Computed values

| Formula | Space group | Method | Cell volume per atom [A^3/atom] |
|---|---|---|---|
| Cs2NaAsBr6 | Fm-3m | PBEsol | 33.3 |